formula	symmetry	case	method	remark	density of states N(E) averaged over approximately EF ± 0.4 eV [states/eV per atom]
Ga₂Cu₂Y	I4/mmm	point defect Sr(Y), 1 out of 5	HSE06	doubtful: the average over energy may be far from the value at the Fermi level itself, and can even change the other way	0.398
CuPdPtHf	I4̄m2	point defect Cu(Pt)[0], simulation box of 32 atoms	r²SCAN	-	0.344
Ba4Se2IBr	P2/m	-	rMS-RPBEl	-	0.450
SnInCo	P4/mbm	-	optB88-vdW	-	0.685